{"formula": "alpha-Al2O3", "sg": "R-3c", "case": "C on Al's site next to Ga on Al's site, charge 0, spin 1/2, about C1 symmetry, nucleus: O with 1 C at 1.38 Å, 2 Al at 1.95 to 2.15 Å and 1 Ga at 2.23 Å, 1.38 Å from the atom with the most spin", "xc": "r²SCAN on HSE06 geometries", "remark": "this charge is never the stable one; in a test radical the isotropic part was over 25% off the all-electron value", "¹⁷O A_iso [MHz]": -21.9, "electron–nuclear dipolar coupling constant T for ¹⁷O (A∥ = A_iso + 2T) [MHz]": -13.5}